First-principles data

Task: estimate the HSE12s result for CaSnF$_{6}$ [Fm-3m, No. 225].
Answer: computed minimum direct band gap 8.652 eV

Task: estimate the r²SCAN+D3(BJ)-ATM result for MgZn$_{2}$SSe$_{2}$ [Imm2, No. 44].
Answer: computed minimum direct band gap 2.405 eV

Task: estimate the HSEsol result for the (100) facet of CdHg$_{4}$Se$_{3}$Te$_{2}$ [Imm2, No. 44] (4.5 Å film).
Answer: computed minimum direct band gap 1.797 eV

Task: estimate the HSE06 result for the (110) surface of Ba2Nb2O7 [C2/m] (6.2 Å film).
Answer: computed minimum direct band gap 5.373 eV

Task: estimate the MS0 result for the (110) surface of AuO [I41/a] (7.2 Å film) (remark: doubtful: the gap is so narrow that the bands may be crossed or inverted).
Answer: computed minimum direct band gap 0.034 eV

Q: What does HSE06 give for the (100) facet of IrSnSe [P2$_{1}$/c, No. 14] (11.8 Å film)?
A: The computed minimum direct band gap is 0.769 eV.

In experiments on La2Se3 (I-43d), the band gap is 2.3 eV.
Task: estimate the HISS result for La2Se3 [P21/m].
Answer: computed minimum direct band gap 1.671 eV

Q: What does HSE06 give for the (11-20) facet of Li$_{3}$CuCl$_{4}$ [R3m, No. 160] (7.6 Å film)?
A: The computed minimum direct band gap is 4.210 eV.